[PBEsol] cluster of 6 Fe atoms on Si(111) with each top Si atom bonded to one CH3, no chemical reaction with the support (remark: the same calculation in r2SCAN+rVV10 missed its lab check; may include a change of the surface itself; an atom lies within the surface; the lowest form lies wholly beneath the top layer; rests on an intact structure that is metastable against reacting with the surface; the flat form may be barely stable, or a saddle; its magnetic state differs between methods; the flat form isn't level): energy change on going from the flat-lying to the heaped or upright form = -0.61 eV
[HSE06] wurtzite beryllia, Be vacancy defect (Vac_Be), total magnetic moment 2 μB for q = 0 and 1 μB for q = -1 (remark: such values missed their lab check): lattice relaxation energy in charge state 0, starting from the relaxed structure of charge state -1 = 0.91 eV, Huang–Rhys S of the final charge state 0 after a vertical transition at the geometry of charge state -1 = 9.3, accepting-mode phonon energy ħΩ for charge state 0, along the 0/-1 configuration coordinate = 83 meV, lattice relaxation energy in charge state -1, starting from the relaxed structure of charge state 0 = 0.97 eV, Huang–Rhys S of the final charge state -1 after a vertical transition at the geometry of charge state 0 = 9.0, accepting-mode phonon energy ħΩ for charge state -1, along the 0/-1 configuration coordinate = 97 meV
[r²SCAN] gallium(III) phosphide (GaP), Cd–vacancy defect pair (Cd_Ga–Vac_Ga), global-minimum configuration found for each charge state (remark: the pair may not be bound; not checked against measurements): V_rel (q = -3, E_F = VBM) = -4.1 Å³, V_rel (q = -3, E_F = CBM) = 5.1 Å³, minimum dE_f/dε over defect orientations for biaxial tensile strain in the (001) plane, q = -3, E_F at the VBM = -3 meV/%, maximum dE_f/dε over defect orientations for biaxial tensile strain in the (001) plane, q = -3, E_F at the VBM = 83 meV/%, rate of change of the formation energy with uniaxial-stress tensile strain along [110], q = -3, Fermi energy at the valence band edge, lowest value over orientations = -10 meV/%, maximum strain derivative of the defect formation energy over orientations, uniaxial tension along [110], charge state -3, Fermi level at the VBM = 93 meV/%
[r²SCAN] cerium(IV) oxide (CeO2) in Fm-3m, No. 225, cleavage along the (110) plane, cubic fluorite lattice, fracture between atomic layers initially separated by 1.92 Å, both terminating layers containing cerium and oxygen (remark: on a k-mesh that may miss the band edges): calculated band gap at a rigid opening of 0.15 Å = 2.07 eV, calculated band gap at a rigid opening of 0.3 Å = 1.95 eV, calculated band gap at a rigid opening of 0.45 Å = 1.85 eV, calculated band gap at a rigid opening of 0.52 Å = 1.82 eV, calculated band gap at a rigid opening of 0.6 Å = 1.78 eV, calculated band gap at a rigid opening of 0.8 Å = 1.70 eV
[B3LYP-D4/C-PCM] TS3 structure on the aqueous-phase pathway for Si–Ge scission of SiH2(GeH3)-GeH3 (a molecular model of SiGe) by the OH⁻ anion, 6 further explicit waters, etchant at 1 mol/L, associative path; at this point: H transfer: Si–Ge distance to the leaving group = 4.145 Å, imaginary frequency (absolute value) = 1404 cm⁻¹
[harmonic transition-state theory on rev-vdW-DF2] loss of one H atom from adsorbed Ir(CH2CHCHCH2) to the Ir(100) surface, leaving Ir(CH2CHCHCH)* and H* (remark: this method missed its lab check on barriers): log₁₀ of the forward rate constant k_f (s⁻¹) at 200 °C = 9.5, log₁₀ of the forward rate constant k_f (s⁻¹) at 300 °C = 10.1, log₁₀ of the forward rate constant k_f (s⁻¹) at 400 °C = 10.5, log10 of the reverse rate constant in s⁻¹ at 300 °C, per site at unit coverages = 7.8
[a mean-field microkinetic model on r²SCAN+rVV10//rev-vdW-DF2 (worse than guessing on published processes)] thermal ALD of Ru on Ru(0001) from Ru(CO)5, then O2, then H2, doses: 10 Pa for 2 s then 100 Pa for 10 s then 100 Pa for 10 s, with 5 s purges (remark: this model missed its lab check; the model has no sink for the precursor's carbon, so any that stays limits growth; unlimited, CVD-like growth from an endless supply of gas): net growth per cycle (GPC) of Ru at 200 °C = 100 atoms/nm²
[HSE06 on r²SCAN+rVV10 geometries] HfS2 (P-3m1) with Br on 5.56% of the S sites (1.7×10²¹ cm⁻³), bulk layered crystal, periodic array of neutral dopants, at the undoped r2SCAN+rVV10 lattice, no spin-orbit coupling (remark: not checked against measurements): impurity scattering potential for electrons (rms matrix element times cell volume) at q = 0.76 Å⁻¹ and 0.17 eV from the conduction band edge = 31 eV Å³
[HISS] interstitial oxygen near the interfaces of SiO2 with the two polar faces of 4H-SiC (model 3), 0.7 Å into the amorphous SiO2 from interface 1, the Si face, (0001), of 4H-SiC against SiO2, bonded to 1 C + 1 Si at charge +2, bonded to 2 Si at charge -2 (remark: one site in one model; the same calculation in HSE06 missed its lab check): effective correlation energy U (negative for negative-U behavior), charge state +1 = -0.35 eV
[HSE06] 4H-silicon carbide, Mg–N defect pair (Mg_Si–N_C), 4H polytype, charge +1, spin 1, on the hexagonal site of C and the quasi-cubic site of Si, about Cs symmetry, nucleus: N with 3 Si at 1.83 Å and 1 Mg at 2.04 Å, part of the defect, 3.48 Å from the atom with the most spin: smallest-magnitude principal value of the ¹⁴N hyperfine tensor = -0.41 MHz, ¹⁴N principal hyperfine coupling constant (middle by magnitude) = -0.44 MHz, principal ¹⁴N hyperfine coupling constant of largest magnitude = -0.83 MHz, core-polarization contribution to the ¹⁴N isotropic hyperfine coupling constant = -0.15 MHz
[r²SCAN+rVV10] hydroxylated α-Al2O3(0001) with 15.3 bridging OH/nm², reaction O-AlH2(NEtMe2)* + H2O → O-AlH(OH)(NEtMe2)* + H2 (co-reactant's ligand exchange; following O-H* + AlH3(NEtMe2) → O-AlH2(NEtMe2)* + H2; the grafted Al is bonded to one O and one OH of the surface), surface supercell of 1.37 nm² (remark: other bonds change too): ΔZPE‡ (transition state minus adsorbed state) = -0.13 eV, zero-point vibrational energy (ZPVE) correction to the TS energy, relative to the separated reactants = -0.07 eV, zero-point correction to ΔE_rxn, from the separated reactants to the separated products = -0.15 eV
[r²SCAN+rVV10] germanium (110) surface, fully hydrogen-terminated with one H per top Ge atom, after adsorbing 4.4 H per nm², cell area 1.36 nm² (remark: a rebuilt layer, which a real surface needn't reach; this method missed its lab check on level shifts): vacuum level shift relative to the unmodified surface, referenced to the electrostatic potential deep in the slab = 0.02 eV